Formula	System	Method	Remark	ΔE_IS vs. DB⁰ + H2O(g) [eV]
•Ge≡O3 defect near the GeO2/Ge(001) interface	3.7 Å into the amorphous GeO2 from interface 2, total charge 0, reaction: Ge• + H2O → Ge-OH + H	RPBE	one path at one site in one model; the released atom ends up bonded, not free; the reactants have a lower arrangement; not checked against measurements	0.41